Simulation summary

r²SCAN gives Ba(i)⁰ in tetragonal Bi5Ba8Se [I-4] (supercell of 28 atoms) a maximum change in position of a host atom of 0.453 Å. PBEsol gives a neutral O vacancy (site 1 of 6) in Zr3HfO8 [Pmm2] (24-atom cell) a maximum change in position of a host atom of 0.094 Å.